Simulation summary

activated complex through which RuF5 and SiH(CH3)3 exchange ligands in the gas phase to form RuHF4 and SiF(CH3)3, multiplicity 4 / ωB97X-D3(BJ) / Ru-F distance (breaking bond) 1.94 Å / bond order (Mayer) of the Ru–F bond undergoing cleavage 0.53 / Si-H distance (breaking bond) 1.81 Å / bond order (Mayer) of the Si–H bond undergoing cleavage 0.29 / forming Ru–H bond length 1.67 Å / Mayer bond order of the developing ruthenium–hydrogen bond 0.61